Simulation summary

tetragonal Al3V (I4/mmm, tetragonal), D0_22 structure
functional: PBEsol + defect scattering theory
remark: not checked against measurements; only the initial slope, as a whole at.% may add far less; it's magnetic in only some functionals
residual resistivity rise per at.% of V above stoichiometry, dilute limit, excess V replacing Al on the 2b Wyckoff site: 113 μΩ·cm